LAK on r²SCAN geometries gives an In atom (bonded to 6 O; 3.92 Å from the defect) at interstitial H (charge -1; as a hydroxyl; nearest metals Ga at 2.4 Å, In at 2.5 Å, In at 2.6 Å, Zn at 2.7 Å and In at 3.0 Å) in a-In–Ga–Zn–O with cation ratio In:Ga:Zn = 2:1:1 (remark: such values missed their lab check, which had only other elements; a learned potential made the glass; it may ionize in a larger cell; metals trap two of the electrons, and in HSE06 such forms are almost never as stable as charge +1) a ¹¹⁵In C_Q of -223 MHz.